First-principles data

Within PET-OMAD-S (machine-learned potential), W3TiCN3 (space group P4mm) (remark: without LO-TO splitting) is found to have a highest-frequency Γ mode without LO–TO splitting of 713 1/cm. Within PET-OMat-S (machine-learned potential), Ru₃Nb₂Hf (space group P4/mmm, #123) (remark: without LO-TO splitting) is found to have a highest-frequency Γ mode without LO–TO splitting of 205 1/cm.